r²SCAN run on NaSrSiTe3 (space group C2/m), (001) surface finished: IP = 4.26 eV
r²SCAN run on KHf4Nb2N9 (space group Cmcm), (001) surface finished: IP = 3.39 eV